| compound | space group | theory | result |
|---|---|---|---|
| In₅Mg₇ | No. 12 | linear response in r²SCAN | λ_ep 0.558 |
| AlZnON | No. 26 | phonons at Γ and the response to a field (r²SCAN) | static permittivity entered in the AMSET transport calculation 9.1; effective polar phonon energy 71 meV |
| Sn₃In₂S₇ | No. 11 | r²SCANh | theoretical band gap 1.14 eV |
| SrGaBO₃F₂ | No. 190 | an optimally tuned hybrid (PBE-based) | short-range HFX fraction α_SR (tuned) 33.5 %; quadratic spread of the Wannier function used to tune the functional 1.04 Å² |